1. Zr3O3N2 [P-1, No. 2], temperature: 1200: PET-MAD corrected by r2SCAN, by classical dynamics at 300 K linear thermal expansion at 300 K in dynamics under a potential corrected by DFT 7.5 10⁻⁶/K